- Ag2CuIn (I4/mmm): MACE-MPA-0 (machine-learned potential) second-order elastic constant C44 27.96 GPa, Poisson's ratio (Voigt–Reuss–Hill average) 0.421
- VS (vanadium monosulfide) (P-6m2): PET-OMAD-S (machine-learned potential) second-order elastic constant C44 140.1 GPa, maximum phonon frequency at Γ (simulation cell) 408.9 cm-1, Poisson's ratio (Voigt–Reuss–Hill average) 0.219, aggregate compressional wave velocity V_P 7.839 km/s, polycrystalline transverse sound velocity 4.701 km/s, Debye temperature derived from elastic moduli 663.7 K
- Na4Zn (I4/mmm): HSE06 hybrid DFT second-order elastic constant C44 7.27 GPa, Poisson's ratio (Voigt–Reuss–Hill average) 0.320, aggregate compressional wave velocity V_P 2.983 km/s, polycrystalline transverse sound velocity 1.535 km/s, Debye temperature derived from elastic moduli 161.2 K
- C5CrMoSi3 (R3m): PET-OMat-S (machine-learned potential) second-order elastic constant C44 67.10 GPa, Poisson's ratio (Voigt–Reuss–Hill average) 0.289, aggregate compressional wave velocity V_P 8.442 km/s, polycrystalline transverse sound velocity 4.598 km/s, Debye temperature derived from elastic moduli 684.3 K